At the transition-state theory on r2SCAN+rVV10 level, the reaction MoO2Cl2 → MoOCl2* + O* at a full inhibitor layer of aniline (bound by aniline → C6H6N* + ½ H2; 3.9 per nm²) on clean c-TaN(100), distorted (in-plane cell area 1.54 nm², pressure of the gas 10 Pa) (remark: not checked against measurements; from a constrained structure, not a true saddle; its electronic state is in doubt; other bonds change too; the adsorbed precursor is ionized, so this holds only at about one per cell; the ideal slab's distortion is peculiar to this cell; with estimated vibrations) shows a log10 of the net rate per site in s⁻¹, ignoring competing reactions (250 °C) of 4.2, a log10 of the net rate per site in s⁻¹, ignoring competing reactions (400 °C) of 4.1 and a log10 of the net rate per site in s⁻¹, ignoring competing reactions (550 °C) of 3.6. At the transition-state theory on rev-vdW-DF2//r2SCAN+rVV10 level, the reaction [C8H17O3P]H* + Hf(NMe2)4 → [C8H17O3P]Hf(NMe2)3* + HNMe2 (Hf(NMe2)4 = tetrakis(dimethylamido)hafnium) at a full inhibitor layer of octylphosphonic acid (bound by OctPO3H2 → PC8H18O3* + ½ H2; 5.4 per nm²) on bare copper(111) (in-plane cell area 1.48 nm², pressure of the gas 10 Pa) (remark: not checked against measurements; from a constrained structure, not a true saddle; the final products' energy is unknown; with estimated vibrations) shows a log10 of the net rate per site in s⁻¹, ignoring competing reactions (150 °C) of -116.9, a log10 of the net rate per site in s⁻¹, ignoring competing reactions (250 °C) of -95.6 and a log10 of the net rate per site in s⁻¹, ignoring competing reactions (350 °C) of -81.1. At the transition-state theory on r2SCAN+rVV10 level, the reaction Mo(cht)(CO)3 → Mo(cht)(CO)2* + CO* (Mo(cht)(CO)3 = tricarbonyl(cycloheptatriene)molybdenum) at a full inhibitor layer of ethanol (bound by EtOH → C2H5O* + ½ H2; 6.7 per nm²) on bare W(110) (1.48 nm² cell, gas at 10 Pa) (remark: not checked against measurements; a higher saddle may lie on the way; a spectator ligand has slipped on or left its metal; from a constrained structure, not a true saddle; other bonds change too; the inhibitors move aside, over an unknown barrier; the top is only an upper limit; the top may be a constrained point on the way into the layer; with estimated vibrations) shows a log10 of the net rate per site in s⁻¹, ignoring competing reactions (150 °C) of -34.5, a log10 of the net rate per site in s⁻¹, ignoring competing reactions (250 °C) of -28.9 and a log10 of the net rate per site in s⁻¹, ignoring competing reactions (350 °C) of -24.9. According to transition-state theory on ωB97M-V//r2SCAN+rVV10, the reaction HfCl4 → HfCl3* + Cl* at a full inhibitor layer of 1,2-ethanedithiol (bound by ethanedithiol + OH* → C2H5S2* + H2O; 3.3 per nm²), less one molecule per cell, on amorphous HfO2 with 6.7 OH per 100 Å² of surface (in-plane cell area 1.19 nm², pressure of the gas 10 Pa) (remark: not checked against measurements; from a constrained structure, not a true saddle; one patch of a glass that a learned potential made; the inhibitors move aside, over an unknown barrier; the product can fall back, so it assumes a further step that takes 1 s; the top may be a constrained point on the way into the layer; with estimated vibrations) has a log10 of the net rate per site in s⁻¹, ignoring competing reactions (150 °C) of 0.1, a log10 of the net rate per site in s⁻¹, ignoring competing reactions (250 °C) of 0.1 and a log10 of the net rate per site in s⁻¹, ignoring competing reactions (350 °C) of -0.8. At the transition-state theory on optB88-vdW//r2SCAN+rVV10 level, the reaction O-H* + Ir(MeCp)(chd) → O-Ir(MeCp)(chd·H)* (Ir(MeCp)(chd) = (1,3-cyclohexadiene)(methylcyclopentadienyl)iridium) on SiOCH model surface of methylated a-SiO2 (2.8 Si-CH3/nm², 1.4 OH/nm²) (in-plane cell area 1.45 nm², pressure of the gas 10 Pa) (remark: r2SCAN+rVV10 missed its lab check on sticking probabilities; one patch of a glass that a learned potential made; the product can fall back, so it assumes a further step that takes 1 s; the slab may have a lower form) shows a log10 of the net rate per site in s⁻¹, ignoring competing reactions (150 °C) of -7.2, a log10 of the net rate per site in s⁻¹, ignoring competing reactions (250 °C) of -8.7, a log10 of the net rate per site in s⁻¹, ignoring competing reactions (350 °C) of -9.8 and a log10 of the net rate per site in s⁻¹, ignoring competing reactions (450 °C) of -10.6. At the transition-state theory on optB88-vdW//r2SCAN+rVV10 level, the reaction Hf(OiPr)4 → C12H27HfO4* + H* (by C-H scission; Hf(OiPr)4 = tetraisopropoxohafnium) on bare Pt(111) (1.67 nm² cell, gas at 10 Pa) (remark: r2SCAN+rVV10 missed its lab check on sticking probabilities; its electronic state is in doubt) shows a log10 of the net rate per site in s⁻¹, ignoring competing reactions (150 °C) of 4.1, a log10 of the net rate per site in s⁻¹, ignoring competing reactions (250 °C) of 4.1, a log10 of the net rate per site in s⁻¹, ignoring competing reactions (350 °C) of 4.0 and a log10 of the net rate per site in s⁻¹, ignoring competing reactions (450 °C) of 4.0. At the transition-state theory on r2SCAN+rVV10 level, the reaction [C6H5N]H* + Ru(EtCp)2 → [C6H5N]Ru(EtCp)* + EtCpH (Ru(EtCp)2 = bis(ethylcyclopentadienyl)ruthenium) at a full inhibitor layer of aniline (bound by aniline → C6H6N* + ½ H2; 3.9 per nm²), less one molecule per cell, on Mo(110) with a (2×1) overlayer of 0.5 ML O in threefold hollow sites (in-plane cell area 1.82 nm², pressure of the gas 10 Pa) (remark: not checked against measurements; from a constrained structure, not a true saddle; the final products' energy is unknown; with estimated vibrations) shows a log10 of the net rate per site in s⁻¹, ignoring competing reactions (150 °C) of -48.7, a log10 of the net rate per site in s⁻¹, ignoring competing reactions (250 °C) of -39.6 and a log10 of the net rate per site in s⁻¹, ignoring competing reactions (350 °C) of -33.3. According to transition-state theory on r2SCAN+rVV10, the reaction MoO2(acac)* + H2 → MoHO2* + Hacac on amorphous MoO3 with 4.1 OH per nm² (a model of molybdenum's native oxide), carrying the product of O-H* + MoO2(acac)2 → O-MoO2(acac)* + Hacac (in-plane cell area 1.46 nm², pressure of the gas 10 Pa) (remark: not checked against measurements; from a constrained structure, not a true saddle; one patch of a glass that a learned potential made; the precursor's own reaction is doubtful; with estimated vibrations) has a log10 of the net rate per site in s⁻¹, ignoring competing reactions (150 °C) of -17.6, a log10 of the net rate per site in s⁻¹, ignoring competing reactions (250 °C) of -12.7, a log10 of the net rate per site in s⁻¹, ignoring competing reactions (350 °C) of -9.5 and a log10 of the net rate per site in s⁻¹, ignoring competing reactions (450 °C) of -7.1. At the transition-state theory on optB88-vdW//r2SCAN+rVV10 level, the reaction [CH3S]* + MoCl5 → Cl* + [CH3S]MoCl4 at a full inhibitor layer of methanethiol (bound by MeSH → CH3S* + ½ H2; 6.2 per nm²) on clean TiN (100) facet (in-plane cell area 1.78 nm², pressure of the gas 10 Pa) (remark: not checked against measurements; from a constrained structure, not a true saddle; its electronic state is in doubt; other bonds change too; the adsorbed precursor is ionized, so this holds only at about one per cell; with estimated vibrations) shows a log10 of the net rate per site in s⁻¹, ignoring competing reactions (250 °C) of 0.5, a log10 of the net rate per site in s⁻¹, ignoring competing reactions (400 °C) of -0.1 and a log10 of the net rate per site in s⁻¹, ignoring competing reactions (550 °C) of -0.5. At the transition-state theory on r2SCAN+rVV10 level, the reaction MoO2(acac)* + H2 → MoHO2* + Hacac on amorphous TiO2 with 4.1 OH per nm² after the reaction O-H* + MoO2(acac)2 → O-MoO2(acac)* + Hacac (in-plane cell area 1.46 nm², pressure of the gas 10 Pa) (remark: not checked against measurements; a higher saddle may lie on the way; one patch of a glass that a learned potential made; the precursor's own reaction is doubtful) shows a log10 of the net rate per site in s⁻¹, ignoring competing reactions (150 °C) of -17.2, a log10 of the net rate per site in s⁻¹, ignoring competing reactions (250 °C) of -12.5, a log10 of the net rate per site in s⁻¹, ignoring competing reactions (350 °C) of -9.6 and a log10 of the net rate per site in s⁻¹, ignoring competing reactions (450 °C) of -7.7. At the transition-state theory on optB88-vdW//r2SCAN+rVV10 level, the reaction HfCl4 → HfCl3* + Cl* at a full inhibitor layer of octylphosphonic acid (bound by OctPO3H2 → PC8H18O3* + ½ H2; 5.7 per nm²) on bare ruthenium(0001) (in-plane cell area 1.57 nm², pressure of the gas 10 Pa) (remark: not checked against measurements; from a constrained structure, not a true saddle; includes a rearrangement of the surface; the final products' energy is unknown; with estimated vibrations) shows a log10 of the net rate per site in s⁻¹, ignoring competing reactions (150 °C) of -41.9, a log10 of the net rate per site in s⁻¹, ignoring competing reactions (250 °C) of -34.0 and a log10 of the net rate per site in s⁻¹, ignoring competing reactions (350 °C) of -28.6. At the transition-state theory on ωB97M-V//r2SCAN+rVV10 level, the reaction N-H* + HfCl4 → N-HfCl3* + HCl at a full inhibitor layer of octylphosphonic acid (bound by OctPO3H2 + NH2* → PC8H18O3* + NH3; 4.3 per nm²), less one molecule per cell, on amorphous Si3N4 with 4.3 NH2 and 4.3 NH per 100 Å² of surface (in-plane cell area 1.16 nm², pressure of the gas 10 Pa) (remark: not checked against measurements; its edge-sharing tetrahedra may be unusually reactive; one patch of a glass that a learned potential made; the reference layer relaxed to a lower form; the slab has a lower form; with estimated vibrations) shows a log10 of the net rate per site in s⁻¹, ignoring competing reactions (150 °C) of -12.1, a log10 of the net rate per site in s⁻¹, ignoring competing reactions (250 °C) of -10.1 and a log10 of the net rate per site in s⁻¹, ignoring competing reactions (350 °C) of -8.8. At the transition-state theory on r2SCAN+rVV10 level, the reaction NiCp2 → NiC10H10* (in which the surface's Si-Si bond parts; NiCp2 = bis(cyclopentadienyl)nickel) on Si(100)-(2×1), with one H on each dimer atom (1.18 nm² cell, gas at 10 Pa) (remark: this method missed its lab check on sticking probabilities; a spin crossing wasn't calculated; its electronic state is in doubt; with estimated vibrations) shows a log10 of the net rate per site in s⁻¹, ignoring competing reactions (150 °C) of -16.9, a log10 of the net rate per site in s⁻¹, ignoring competing reactions (250 °C) of -13.8, a log10 of the net rate per site in s⁻¹, ignoring competing reactions (350 °C) of -11.6 and a log10 of the net rate per site in s⁻¹, ignoring competing reactions (450 °C) of -10.0. According to transition-state theory on r2SCAN+rVV10, the reaction O-[C5H13O2Si]* + HfCl4 → O-HfCl3* + [C5H13O2Si]Cl at a full inhibitor layer of trimethoxy(propyl)silane (bound by Si(nPr)(OMe)3 + H* → SiC5H13O2* + CH4O; 2.0 per nm²), less one molecule per cell, on a-WO3 with 4.1 OH/nm² (W native oxide model) (in-plane cell area 1.46 nm², pressure of the gas 10 Pa) (remark: not checked against measurements; a higher saddle may lie on the way; an unconfirmed saddle; one patch of a glass that a learned potential made; the by-product is still bonded; with estimated vibrations) has a log10 of the net rate per site in s⁻¹, ignoring competing reactions (150 °C) of -17.3, a log10 of the net rate per site in s⁻¹, ignoring competing reactions (250 °C) of -11.5 and a log10 of the net rate per site in s⁻¹, ignoring competing reactions (350 °C) of -8.4. At the transition-state theory on rev-vdW-DF2//r2SCAN+rVV10 level, the reaction [C4H9S]* + Hf(NMe2)4 → NMe2* + [C4H9S]Hf(NMe2)3 (Hf(NMe2)4 = tetrakis(dimethylamido)hafnium) at a full inhibitor layer of butanethiol (bound by BuSH → C4H9S* + ½ H2; 6.5 per nm²) on clean NiAl (110) facet (in-plane cell area 0.92 nm², pressure of the gas 10 Pa) (remark: not checked against measurements; a by-product's leaving isn't counted; a higher saddle may lie on the way; a surface atom is drawn up, over an unknown barrier; an inhibitor lifts off the surface, over an unknown barrier; crowded by its periodic images; from a constrained structure, not a true saddle; includes a rearrangement of the surface; the products lie above the transition state; the separated products may be too high; the top may be a constrained point on the way into the layer; with estimated vibrations) shows a log10 of the net rate per site in s⁻¹, ignoring competing reactions (150 °C) of -26.9, a log10 of the net rate per site in s⁻¹, ignoring competing reactions (250 °C) of -22.0 and a log10 of the net rate per site in s⁻¹, ignoring competing reactions (350 °C) of -19.5. At the transition-state theory on HSE06-D3(BJ)//r2SCAN+rVV10 level, the reaction O-H* + Ru(tmm)(CO)3 → O-Ru(CO)3(tmm·H)* (Ru(tmm)(CO)3 = tricarbonyl(trimethylenemethane)ruthenium) on hydroxylated hexagonal La2O3(0001), with 10.0 OH per nm² (1.20 nm² cell, gas at 10 Pa) (remark: r2SCAN+rVV10 missed its lab check on sticking probabilities; includes a rearrangement of the surface; the product can fall back, so it assumes a further step that takes 1 s; the saddle may be that of another motion; the slab has a lower form; the surface has many forms, and lower ones may exist; with estimated vibrations) shows a log10 of the net rate per site in s⁻¹, ignoring competing reactions (150 °C) of -11.8, a log10 of the net rate per site in s⁻¹, ignoring competing reactions (250 °C) of -12.5, a log10 of the net rate per site in s⁻¹, ignoring competing reactions (350 °C) of -12.9 and a log10 of the net rate per site in s⁻¹, ignoring competing reactions (450 °C) of -13.2. According to transition-state theory on ωB97M-V//r2SCAN+rVV10, the reaction O-H* + Hf(MeCp)2Me(OMe) → O-Hf(MeCp)2(OMe)* + CH4 (Hf(MeCp)2Me(OMe) = methoxo(methyl)bis(methylcyclopentadienyl)hafnium) on (0001)-oriented 4H-SiC whose topmost Si atoms each carry one OH (in-plane cell area 0.98 nm², pressure of the gas 10 Pa) (remark: r2SCAN+rVV10 missed its lab check on sticking probabilities; on the hexagonally stacked one of this polytype's two terraces; the saddle may be that of another motion) has a log10 of the net rate per site in s⁻¹, ignoring competing reactions (150 °C) of -10.5, a log10 of the net rate per site in s⁻¹, ignoring competing reactions (250 °C) of -9.3, a log10 of the net rate per site in s⁻¹, ignoring competing reactions (350 °C) of -8.5 and a log10 of the net rate per site in s⁻¹, ignoring competing reactions (450 °C) of -7.9. At the transition-state theory on rev-vdW-DF2//r2SCAN+rVV10 level, the reaction MoCl5 → MoCl5* (between the inhibitors) at a full inhibitor layer of bis(dimethylamino)dimethylsilane (bound by SiMe2(NMe2)2 + H* → SiC4H12N* + C2H7N; 1.8 per nm²) on amorphous Al2O3 with 7.2 OH per 100 Å² of surface (in-plane cell area 1.11 nm², pressure of the gas 10 Pa) (remark: not checked against measurements; from a constrained structure, not a true saddle; one patch of a glass that a learned potential made; the product can fall back, so it assumes a further step that takes 1 s; the slab has a lower form; the top may be a constrained point on the way into the layer; with estimated vibrations) shows a log10 of the net rate per site in s⁻¹, ignoring competing reactions (250 °C) of -0.7, a log10 of the net rate per site in s⁻¹, ignoring competing reactions (400 °C) of -3.8 and a log10 of the net rate per site in s⁻¹, ignoring competing reactions (550 °C) of -5.7. At the transition-state theory on HSE06-D3(BJ)//r2SCAN+rVV10 level, the reaction Ge-H* + Ru(EtCp)2 → Ge-Ru(EtCp)* + EtCpH (Ru(EtCp)2 = bis(ethylcyclopentadienyl)ruthenium) on Si0.5Ge0.5(100)-2×1 surface with one hydrogen atom bonded to each end of every dimer (in-plane cell area 1.22 nm², pressure of the gas 10 Pa) (remark: r2SCAN+rVV10 missed its lab check on sticking probabilities; one random arrangement of the alloy) shows a log10 of the net rate per site in s⁻¹, ignoring competing reactions (150 °C) of -16.2, a log10 of the net rate per site in s⁻¹, ignoring competing reactions (250 °C) of -12.8, a log10 of the net rate per site in s⁻¹, ignoring competing reactions (350 °C) of -10.7 and a log10 of the net rate per site in s⁻¹, ignoring competing reactions (450 °C) of -9.3. According to transition-state theory on rev-vdW-DF2//r2SCAN+rVV10, the reaction [C3H9O3Si]* + MoCl5 → Cl* + [C3H9O3Si]MoCl4* at a full inhibitor layer of trimethoxy(propyl)silane (bound by Si(nPr)(OMe)3 → SiC6H15O3* + ½ H2; 1.4 per nm²), less one molecule per cell, on bare cobalt(0001) (in-plane cell area 1.47 nm², pressure of the gas 10 Pa) (remark: not checked against measurements; a higher saddle may lie on the way; an upper limit; its electronic state is in doubt; other bonds change too; with estimated vibrations) has a log10 of the net rate per site in s⁻¹, ignoring competing reactions (250 °C) of 4.1, a log10 of the net rate per site in s⁻¹, ignoring competing reactions (400 °C) of 4.1 and a log10 of the net rate per site in s⁻¹, ignoring competing reactions (550 °C) of 4.0.